DFT results

* silver bismuth telluride [R-3m, no. 166]: r²SCAN+rVV10 current spin polarization (I_maj − I_min)/(I_maj + I_min) 0.00 %, root-mean-square band velocity at E_F 2.86 10⁵ m/s, ħω_p (minimum over directions) 0.38 eV, best-axis ρλ product 917.8 10⁻¹⁶ Ω m², plasma frequency along the a axis 0.38 eV, b-axis plasma energy ħω_p 0.38 eV
* rock-salt MgSe [Fm-3m]: Boltzmann equation in r²SCAN relative coherence contribution to the lattice thermal conductivity at room temperature (BTE, r2SCAN) 1.01 %, κ_ph anisotropy ratio (max/min, 300 K, r2SCAN-BTE) 1.00, r2SCAN BTE phonon thermal conductivity κ_ph in the direction of poorest heat conduction at room temperature 10.79 W/(m·K), average frequency-normalised phonon linewidth at room temperature (Boltzmann transport, r2SCAN) 3.21 %, average lattice thermal conductivity at room temperature from the Boltzmann transport equation with r2SCAN 10.79 W/(m·K)
* YIn2Sn [P4/mmm, no. 123]: r²SCAN+rVV10 enthalpy of formation -0.53 eV per atom
* Bi2CuFeO6 [P21/c]: r²SCAN+U bulk elastic modulus 169 GPa
* Ba3Lu2O6 [P42/ncm], temperature: 300: Boltzmann equation in r²SCAN average frequency-normalised phonon linewidth at room temperature (Boltzmann transport, r2SCAN) 11.57 %
* Fe5B2 [Cmmm, no. 65], (111) surface plane: r2SCAN meta-GGA γ_surf 2.54 J m⁻²
* BaIn [Cmcm], (150) surface: r²SCAN+rVV10 (remark: perhaps lowered by a distortion) γ_surf 0.56 J m⁻²
* Ag2CdSiSe4 [I-4, no. 82]: ensemble Monte Carlo (on r²SCAN's valleys corrected by HSE06) (remark: with imaginary phonons left out) electron v_avg from x = 0 to 50 nm under an applied field of 100 kV/cm 3.22 10⁷ cm/s, electron v_d (100 kV/cm) 0.74 10⁷ cm/s
* Ni34Re3O40 [I4/mmm, no. 139]: Boltzmann equation in r²SCAN+U average phonon linewidth-to-frequency ratio at room temperature from the Boltzmann transport equation with r2SCAN+U 1.74 %
* PrZnGa3 [I4mm]: r2SCAN meta-GGA ρ_ph(300 K) along the best-conducting direction (r2SCAN, SOC-corrected where applicable) 16.98 μΩ·cm
* NbCoRu2 [Amm2, no. 38]: r2SCAN meta-GGA enthalpy of formation -0.08 eV per atom
* HfTi2N2 [R-3m]: r2SCAN meta-GGA net magnetic moment μ 0.00 μB per atom
* InAl2N3 [Cmc21]: r²SCANh (remark: without LO-TO splitting) ω_max(Γ) 732 cm-1
* YMgGa3 [Cmcm, no. 63]: r2SCAN meta-GGA superconducting gap variation across the Fermi surface (r2SCAN, SOC-corrected where applicable) 36 %, clean-limit λ_L (r2SCAN, SOC-corrected where applicable) 55 nm, ξ_clean (r²SCAN, incl. spin-orbit coupling correction, if any) 601 nm, λ × mean-squared phonon energy from r2SCAN (SOC correction included, if any) 122 meV², ω_log (r2SCAN, with any SOC correction) 12.3 meV, μ₀H_c(0 K) 8 mT
* Zr5CoSb3 [P63/mcm], (21-30) surface: r2SCAN meta-GGA work function 4.00 eV
* Ca2P2Se6 [P21/c, no. 14]: r2SCAN meta-GGA mass density 4.04 g/cm^3, energy above the convex hull of competing phases -83 meV/atom, cohesive energy of the solid 3.67 eV per atom